Computed values

SevenNet-l3i5 (machine-learned potential) gives a (112̄0) slab of ordered KBa₁.₅Sr₁.₅ in R3m, No. 160 (film thickness 7.1 Å) a surface formation energy of 0.03 J/m2.

PBEsol gives a (100) slab of TiTaGe₂Si₂ in C2, No. 5 (film thickness 4.3 Å) a surface formation energy of 1.65 J/m2.

PBE+D3(BJ) predicts that a (100) slab of ordered AgI₀.₅Br₀.₅ in P4/nmm, No. 129 (film thickness 4.3 Å) (remark: doubtful: it includes the strain energy of another functional's geometry) has a surface formation energy of 0.27 J/m2.

r2SCAN predicts that the (001) surface of In in Im-3m (7.6 Å film) (remark: doubtful: it includes the strain energy of another functional's geometry) has a surface formation energy of 0.38 J/m2. Measurements on In (I4/mmm) find a mean surface energy of 0.63 J/m² (generally measured just below melting point).